Calculated properties

At the r2SCAN+rVV10 level, a ferroelectric o-phase (Pca21) Hf₀.₅Zr₀.₅O₂ (001) layer between two grounded W (110) contacts (8 cation planes thick, ordered alloy, bcc W strained to fit the film, abrupt single-domain model, polarization counted from cubic fluorite, with 1/2 O removed and 1/2 N added for each outermost cation at its top interface, polarized toward the top interface) (remark: not checked against measurements; includes any change in the interface's reconstruction) shows an energy change from the stoichiometric interface (relative to O2 and N2 at 0 K, uncorrected) of 2.11 eV per O replaced.